Computed values

Calculations on an O atom (bonded to 2 Ga and 1 Zn; 3.43 Å from the defect) at an O vacancy holding one H (charge +1; as H on metal; the missing O was bonded to 2 In and 1 Ga; nearest metals In at 1.9 Å, In at 2.1 Å, Ga at 2.8 Å, Zn at 3.3 Å and Ga at 3.4 Å) in a-InGaZnO (In:Ga:Zn = 1:3:2) with r²SCAN (remark: such values missed their lab check; a learned potential made the glass) yield a ¹⁷O quadrupole coupling C_Q (eQV_zz/h) of 5.56 MHz and a η (EFG) of 0.67.

With LAK on r²SCAN geometries, we obtain for an O atom (bonded to 1 In and 2 Zn; to 1 In and 3 Zn without the defect; 1.87 Å from the defect) at an O vacancy (charge +2; the missing O was bonded to 1 In and 3 Zn; nearest metals Zn at 1.8 Å, Zn at 2.0 Å, Zn at 2.2 Å, In at 2.4 Å and Ga at 3.5 Å) in a-InGaZnO (In:Ga:Zn = 1:1:4) (remark: such values missed their lab check; a learned potential made the glass) a ¹⁷O quadrupole coupling C_Q (eQV_zz/h) of 5.29 MHz.

With LAK on r²SCAN geometries, we obtain for an O atom (bonded to 1 In, 1 Ga and 2 Zn; 3.31 Å from the defect) at interstitial H (charge -1; as a hydroxyl; nearest metals Zn at 2.7 Å, In at 2.7 Å, In at 3.1 Å, Zn at 3.2 Å and Ga at 3.3 Å) in a-InGaZnO (In:Ga:Zn = 1:4:1) (remark: such values missed their lab check; a learned potential made the glass; metals trap two of the electrons, and in HSE06 such forms are almost never as stable as charge +1) a ¹⁷O quadrupole coupling C_Q (eQV_zz/h) of 2.26 MHz.

Calculations on an O atom (bonded to 1 Ga and 2 Zn; 3.98 Å from the defect) at interstitial H (charge +1; as a hydroxyl; nearest metals Zn at 2.4 Å, Ga at 2.4 Å, Zn at 2.5 Å, Zn at 2.7 Å and Ga at 2.9 Å) in amorphous oxide of Ga and Zn in the atomic ratio 1:2 with HSE06 on r²SCAN geometries (remark: such values missed their lab check; a learned potential made the glass; the sign means little, as η is near 1) yield a ¹⁷O quadrupole coupling C_Q (eQV_zz/h) of 5.09 MHz.

With r²SCAN, we obtain for an O atom (bonded to 2 In and 2 Zn; 3.70 Å from the defect) at an O vacancy (charge +2; the missing O was bonded to 2 In and 2 Zn; nearest metals Zn at 2.3 Å, In at 2.3 Å, In at 2.3 Å, Zn at 2.8 Å and Zn at 3.2 Å) in a-InGaZnO (In:Ga:Zn = 1:1:2) (remark: such values missed their lab check; a learned potential made the glass) a ¹⁷O quadrupole coupling C_Q (eQV_zz/h) of 2.86 MHz and a η (EFG) of 0.71.

Calculations on an O atom (of a hydroxyl; neighbours Zn at 1.94 Å (which has 4 O), In at 2.14 Å (5 O); H at 0.976 Å; 0.98 Å from the defect) at interstitial H (charge -1; as a hydroxyl; nearest metals Zn at 2.3 Å, In at 2.5 Å, Ga at 2.8 Å, In at 3.0 Å and Zn at 3.2 Å) in a-InGaZnO (In:Ga:Zn = 5:1:6) with r²SCAN (remark: such values missed their lab check; a learned potential made the glass; it may ionize in a larger cell; metals trap two of the electrons, and in HSE06 such forms are almost never as stable as charge +1; includes a lasting rearrangement of the glass) yield a ¹⁷O quadrupole coupling C_Q (eQV_zz/h) of 6.84 MHz and a η (EFG) of 0.65.

With HSE06 on r²SCAN geometries, we obtain for an O atom (bonded to 2 In and 2 Zn at 1.98 to 2.36 Å) in amorphous oxide of In and Zn in the atomic ratio 1:2 (defect-free, quenched sample 7) (remark: such values missed their lab check; a learned potential made the glass) a ¹⁷O quadrupole coupling C_Q (eQV_zz/h) of 3.00 MHz.

Calculations on an O atom (bonded to 2 In, 1 Ga and 1 Zn; 2.88 Å from the defect) at interstitial H (charge -1; as a hydroxyl; nearest metals Zn at 2.5 Å, Ga at 2.7 Å, In at 2.7 Å, Zn at 2.7 Å and In at 2.9 Å) in amorphous In-Ga-Zn oxide (In:Ga:Zn = 3:1:1) with HSE06 on r²SCAN geometries (remark: such values missed their lab check; a learned potential made the glass; it may ionize in a larger cell; metals trap two of the electrons, and in HSE06 such forms are almost never as stable as charge +1) yield a ¹⁷O quadrupole coupling C_Q (eQV_zz/h) of -2.55 MHz.

With r²SCAN, we obtain for an O atom (bonded to 1 In and 2 Ga at 1.83 to 2.19 Å) in a-InGaZnO (In:Ga:Zn = 1:2:1) (defect-free, quenched sample 6) (remark: such values missed their lab check; a learned potential made the glass) a ¹⁷O quadrupole coupling C_Q (eQV_zz/h) of 5.80 MHz and a η (EFG) of 0.20.

Calculations on an O atom (bonded to 3 Ga; 2.92 Å from the defect) at interstitial H (charge +1; as a hydroxyl; nearest metals Ga at 2.4 Å, Ga at 2.4 Å, Ga at 2.6 Å, Ga at 2.7 Å and Ga at 3.4 Å) in am-Ga$_{2}$O$_{3}$ with LAK on r²SCAN geometries (remark: such values missed their lab check; a learned potential made the glass) yield a ¹⁷O quadrupole coupling C_Q (eQV_zz/h) of 5.22 MHz.

With r²SCAN, we obtain for an O atom (bonded to 2 In and 2 Zn at 1.89 to 2.19 Å) in amorphous oxide of In and Zn in the atomic ratio 1:3 (defect-free, quenched sample 6) (remark: such values missed their lab check; a learned potential made the glass) a ¹⁷O quadrupole coupling C_Q (eQV_zz/h) of 0.63 MHz and a η (EFG) of 0.37.

With HSE06 on r²SCAN geometries, we obtain for an O atom (bonded to 2 In, 1 Ga and 1 Zn; 3.89 Å from the defect) at interstitial H (charge -1; as H on metal; nearest metals In at 1.9 Å, In at 2.0 Å, Ga at 3.0 Å, Ga at 3.2 Å and In at 3.4 Å) in a-InGaZnO (In:Ga:Zn = 2:3:1) (remark: such values missed their lab check; a learned potential made the glass; the structure isn't a minimum in HSE06; usually not the lowest form at this charge; the sign means little, as η is near 1) a ¹⁷O quadrupole coupling C_Q (eQV_zz/h) of 1.73 MHz.

With HSE06 on r²SCAN geometries, we obtain for an O atom (bonded to 3 In and 1 Zn; 2.61 Å from the defect) at an O vacancy (charge +2; the missing O was bonded to 4 In; nearest metals In at 2.4 Å, In at 2.4 Å, In at 2.7 Å, In at 2.9 Å and Zn at 3.6 Å) in amorphous oxide of In and Zn in the atomic ratio 2:1 (remark: such values missed their lab check; a learned potential made the glass) a ¹⁷O quadrupole coupling C_Q (eQV_zz/h) of 4.67 MHz.

With r²SCAN, we obtain for an O atom (bonded to 2 In and 2 Ga; 2.44 Å from the defect) at an O vacancy holding two H (charge 0; as two H on metals; the missing O was bonded to 1 In and 2 Ga; nearest metals Ga at 2.1 Å, In at 2.1 Å, Ga at 2.4 Å, Ga at 3.2 Å and In at 3.7 Å) in a-InGaZnO (In:Ga:Zn = 3:2:1) (remark: such values missed their lab check; a learned potential made the glass) a ¹⁷O quadrupole coupling C_Q (eQV_zz/h) of 2.79 MHz and a η (EFG) of 0.86.

With r²SCAN, we obtain for an O atom (bonded to 1 In, 2 Ga and 1 Zn; 2.65 Å from the defect) at an O vacancy with one H 2.3 Å away (charge -1; as H on metal; the missing O was bonded to 3 In and 1 Ga; the metals nearest to the vacant site are In at 1.9 Å, In at 1.9 Å, Ga at 2.1 Å, In at 2.6 Å and Ga at 3.6 Å) in amorphous InGaZnO4 (remark: such values missed their lab check; a learned potential made the glass; it may ionize in a larger cell; metals trap two of the electrons, and in HSE06 such forms are almost never as stable as charge +1) a ¹⁷O quadrupole coupling C_Q (eQV_zz/h) of 3.55 MHz and a η (EFG) of 0.20.

Calculations on an O atom (bonded to 4 Zn at 1.90 to 2.14 Å) in a-InGaZnO (In:Ga:Zn = 2:1:3) (defect-free, quenched sample 5) with r²SCAN (remark: such values missed their lab check; a learned potential made the glass) yield a ¹⁷O quadrupole coupling C_Q (eQV_zz/h) of -2.76 MHz and a η (EFG) of 0.54.

With r²SCAN, we obtain for an O atom (bonded to 2 In and 1 Ga at 1.80 to 2.31 Å) in a-InGaZnO (In:Ga:Zn = 4:1:1) (defect-free, quenched sample 6) (remark: such values missed their lab check; a learned potential made the glass) a ¹⁷O quadrupole coupling C_Q (eQV_zz/h) of 2.08 MHz and a η (EFG) of 0.58.

Calculations on an O atom (bonded to 2 In and 1 Ga; 2.40 Å from the defect) at interstitial H (charge -1; as a hydroxyl; nearest metals In at 2.6 Å, In at 2.6 Å, Ga at 2.8 Å, Ga at 2.9 Å and In at 2.9 Å) in amorphous In-Ga oxide (In:Ga = 2:1) with r²SCAN (remark: such values missed their lab check; a learned potential made the glass; it may ionize in a larger cell; metals trap two of the electrons, and in HSE06 such forms are almost never as stable as charge +1; includes a lasting rearrangement of the glass) yield a ¹⁷O quadrupole coupling C_Q (eQV_zz/h) of 3.37 MHz and a η (EFG) of 0.76.

With r²SCAN, we obtain for an O atom (bonded to 2 Ga and 1 Zn; 2.97 Å from the defect) at interstitial H (charge -1; as H on metal; nearest metals Ga at 1.6 Å, Zn at 2.2 Å, Zn at 2.8 Å, Ga at 2.9 Å and Ga at 3.0 Å) in amorphous oxide of Ga and Zn in the atomic ratio 5:1 (remark: such values missed their lab check; a learned potential made the glass; usually not the lowest form at this charge) a ¹⁷O quadrupole coupling C_Q (eQV_zz/h) of 5.60 MHz and a η (EFG) of 0.47.

Calculations on an O atom (bonded to 3 In and 1 Zn; 2.86 Å from the defect) at an O vacancy (charge 0; the missing O was bonded to 1 In, 1 Ga and 1 Zn; nearest metals Ga at 1.7 Å, Zn at 1.9 Å, In at 2.4 Å, Zn at 3.0 Å and Zn at 3.5 Å) in a-InGaZnO (In:Ga:Zn = 4:2:3) with r²SCAN (remark: such values missed their lab check; a learned potential made the glass) yield a ¹⁷O quadrupole coupling C_Q (eQV_zz/h) of -2.15 MHz and a η (EFG) of 0.58.

Calculations on an O atom (bonded to 2 Ga and 1 Zn at 1.81 to 1.95 Å) (the lower in coupling of 2 such) in amorphous oxide of Ga and Zn in the atomic ratio 1:1 (defect-free, quenched sample 7) with r²SCAN (remark: such values missed their lab check; a learned potential made the glass) yield a ¹⁷O quadrupole coupling C_Q (eQV_zz/h) of 4.27 MHz and a η (EFG) of 0.37.

With HSE06 on r²SCAN geometries, we obtain for an O atom (bonded to 1 In, 1 Ga and 2 Zn; 3.70 Å from the defect) at an O vacancy (charge +2; the missing O was bonded to 2 In and 1 Zn; nearest metals In at 2.2 Å, In at 2.3 Å, Zn at 2.5 Å, Zn at 2.9 Å and Ga at 3.5 Å) in a-InGaZnO (In:Ga:Zn = 2:1:2) (remark: such values missed their lab check; a learned potential made the glass) a ¹⁷O quadrupole coupling C_Q (eQV_zz/h) of -1.21 MHz.

Calculations on an O atom (bonded to 1 In and 2 Ga; to 2 In and 2 Ga without the defect; 2.60 Å from the defect) at an O vacancy (charge +2; the missing O was bonded to 3 In and 1 Ga; nearest metals In at 2.1 Å, Ga at 2.2 Å, In at 2.3 Å, In at 2.6 Å and Ga at 3.4 Å) in amorphous oxide of In and Ga in the atomic ratio 1:1 with HSE06 on r²SCAN geometries (remark: such values missed their lab check; a learned potential made the glass) yield a ¹⁷O quadrupole coupling C_Q (eQV_zz/h) of 5.21 MHz.

Calculations on an O atom (bonded to 1 In, 1 Ga and 2 Zn; 3.67 Å from the defect) at interstitial H (charge -1; as a hydroxyl; nearest metals Zn at 2.4 Å, Zn at 2.5 Å, Ga at 2.9 Å, Ga at 3.2 Å and In at 3.3 Å) in a-InGaZnO (In:Ga:Zn = 3:1:2) with r²SCAN (remark: such values missed their lab check; a learned potential made the glass; it may ionize in a larger cell; metals trap two of the electrons, and in HSE06 such forms are almost never as stable as charge +1; includes a lasting rearrangement of the glass; the sign means little, as η is near 1) yield a ¹⁷O quadrupole coupling C_Q (eQV_zz/h) of 3.21 MHz and a η (EFG) of 0.93.

With r²SCAN, we obtain for an O atom (bonded to 2 Ga and 1 Zn; 3.50 Å from the defect) at interstitial H (charge -1; as a hydroxyl; nearest metals Zn at 2.3 Å, Ga at 2.4 Å, Ga at 2.5 Å, Zn at 2.6 Å and Ga at 3.3 Å) in amorphous oxide of Ga and Zn in the atomic ratio 2:1 (remark: such values missed their lab check; a learned potential made the glass; it may ionize in a larger cell; metals trap two of the electrons; the sign means little, as η is near 1) a ¹⁷O quadrupole coupling C_Q (eQV_zz/h) of 5.90 MHz and a η (EFG) of 0.91.

Calculations on an O atom (neighbours Ga at 1.80 Å (which has 4 O), Ga at 1.85 Å (4 O), In at 2.22 Å (6 O); 3.24 Å from the defect) at an O vacancy holding one H (charge +1; as H on metal; the missing O was bonded to 3 Ga; nearest metals Ga at 1.9 Å, Ga at 1.9 Å, Ga at 2.6 Å, In at 3.2 Å and Ga at 3.3 Å) in amorphous oxide of In and Ga in the atomic ratio 1:2 with LAK on r²SCAN geometries (remark: such values missed their lab check; a learned potential made the glass; the sign means little, as η is near 1) yield a ¹⁷O quadrupole coupling C_Q (eQV_zz/h) of -3.77 MHz and a η (EFG) of 0.82.

Calculations on an O atom (bonded to 1 In, 1 Ga and 1 Zn at 1.83 to 2.13 Å) in amorphous In-Ga-Zn oxide (In:Ga:Zn = 10:1:1) (defect-free, quenched sample 7) with r²SCAN (remark: such values missed their lab check; a learned potential made the glass; the sign means little, as η is near 1) yield a ¹⁷O quadrupole coupling C_Q (eQV_zz/h) of -4.38 MHz and a η (EFG) of 0.91.

Calculations on an O atom (bonded to 4 In; 2.71 Å from the defect) at interstitial H (charge -1; as H on metal; nearest metals Zn at 1.7 Å, In at 1.9 Å, In at 2.7 Å, In at 3.3 Å and Ga at 3.3 Å) in a-InGaZnO (In:Ga:Zn = 5:1:3) with r²SCAN (remark: such values missed their lab check; a learned potential made the glass; usually not the lowest form at this charge) yield a ¹⁷O quadrupole coupling C_Q (eQV_zz/h) of 3.81 MHz and a η (EFG) of 0.54.

With HSE06 on r²SCAN geometries, we obtain for an O atom (bonded to 2 Ga and 1 Zn; 2.88 Å from the defect) at an O vacancy holding one H (charge +1; as H on metal; the missing O was bonded to 2 Ga and 1 Zn; nearest metals Ga at 1.9 Å, Ga at 2.0 Å, Zn at 2.6 Å, Zn at 3.0 Å and Zn at 3.4 Å) in amorphous oxide of Ga and Zn in the atomic ratio 1:5 (remark: such values missed their lab check; a learned potential made the glass) a ¹⁷O quadrupole coupling C_Q (eQV_zz/h) of -4.24 MHz.

With HSE06 on r²SCAN geometries, we obtain for an O atom (bonded to 2 In and 2 Zn; 3.76 Å from the defect) at interstitial H (charge -1; as a hydroxyl; nearest metals Zn at 2.4 Å, In at 2.6 Å, In at 2.6 Å, In at 2.7 Å and In at 2.9 Å) in amorphous oxide of In and Zn in the atomic ratio 5:1 (remark: such values missed their lab check; a learned potential made the glass; metals trap two of the electrons, and in HSE06 such forms are almost never as stable as charge +1; includes a lasting rearrangement of the glass) a ¹⁷O quadrupole coupling C_Q (eQV_zz/h) of 2.72 MHz.

Calculations on an O atom (bonded to 4 Zn; 3.09 Å from the defect) at an O vacancy with one H 2.2 Å away (charge -1; as H on metal; the missing O was bonded to 4 Zn; the metals nearest to the vacant site are Zn at 1.6 Å, Zn at 1.6 Å, Zn at 1.9 Å, Zn at 2.3 Å and Zn at 3.4 Å) in amorphous In-Zn oxide (In:Zn = 1:5) with HSE06 on r²SCAN geometries (remark: such values missed their lab check; a learned potential made the glass; it may ionize in a larger cell; metals trap two of the electrons, and in HSE06 such forms are almost never as stable as charge +1) yield a ¹⁷O quadrupole coupling C_Q (eQV_zz/h) of 1.85 MHz.